Calculated properties

compound  space group  system  functional  remark  isotropic ¹¹⁵In hyperfine coupling a [MHz]  axial ¹¹⁵In hyperfine coupling b (A∥ = a + 2b) [MHz]
bixbyite indium oxide  Ia-3  osmium dopant on an indium site (OsIn), charge +1, spin 1, on the In site with 6 O at a mean 2.18 Å, about Ci symmetry, nucleus: In with 6 O at 2.11 to 2.22 Å, 3.83 Å from the atom with the most spin, mean of 2 alike  PBEsol on HSE06 geometries  rough, as it's sensitive to the k-mesh; the isotropic part lacks core polarization  30.6  1.61